compound  symmetry  case  method  formation energy [eV]
Pb5ZrTi4O15 (PZT 20/80)  Cmm2  neutral O monovacancy (V(O)), O-rich regime  r2SCAN  5.25
Fe6MnSi  Cmmm  neutral Mn monovacancy (V(Mn)), Mn-rich regime  r2SCAN  1.43
AlCuLa2O6  Pmna  neutral O monovacancy (V(O)), O-rich regime  r2SCAN  1.64
K2BiPaO6  P23  neutral O vacancy, O-rich  r2SCAN  1.83